Calculated properties

ScP (P6̄m2, no. 187) / TPSS (remark: doubtful: it includes the strain energy of another functional's geometry) / energy relative to the NiAs type structure 220.4 meV/atom
wurtzite CdSe / GGA-PBEsol (remark: doubtful: it includes the strain energy of another functional's geometry) / energy relative to the NiAs type structure -122.8 meV/atom
SnTe (F4̄3m, no. 216) / OFR2 (remark: doubtful: it includes the strain energy of another functional's geometry) / energy relative to the NiAs type structure 287.9 meV/atom